Calculated properties

diarsenic trioxide (space group #14) by HSE06 => theoretical monolayer energy gap 5.20 eV